Calculated properties

Ra2PoF2 (I4/mmm, No. 139) | r²SCAN+rVV10 shifted to the HSE06 gap | calculated offset of the absorption onset above the band gap: 0.05 eV | lowest photon energy with direct absorption coefficient α_dir ≥ 10 μm⁻¹: 3.39 eV | absorption coefficient at 589 nm from direct transitions: 0.00 per μm | ideal solar cell efficiency for a 0.5 μm thick absorber with direct absorption only: 9.2 %
K3Sr3AlP4 (P63mc, No. 186) | r²SCAN+rVV10 shifted to the HSE06 gap | calculated offset of the absorption onset above the band gap: 0.13 eV | lowest photon energy with direct absorption coefficient α_dir ≥ 10 μm⁻¹: 2.75 eV | absorption coefficient at 589 nm from direct transitions: 3.0 per μm | ideal solar cell efficiency for a 0.5 μm thick absorber with direct absorption only: 23.1 %